HfO2 (Pca21), N on O's site, on the 4a site with 3 Hf + 1 O neighbours at a mean 2.21 Å
functional: DD-RSH-CAM
remark: this method missed its lab check
transition level ε(4+/3+) measured from the VBM: 1.58 eV
transition level ε(4+/3+) measured down from the CBM: 5.53 eV
transition level ε(0/−) measured from the VBM: 3.10 eV
transition level ε(0/−) measured down from the CBM: 4.01 eV

4H-SiC, Hf_C, substitutional site 2b, coordination number 4 with Si ligands, mean bond length at the site 1.88 Å
functional: HSE
remark: spin-orbit coupling matters here, and is left out; less sure for a partly filled d or f shell; a charge may not be stable; the host's gap may be too narrow
transition level ε(3+/2+) measured from the VBM: 0.18 eV
transition level ε(3+/2+) measured down from the CBM: 2.95 eV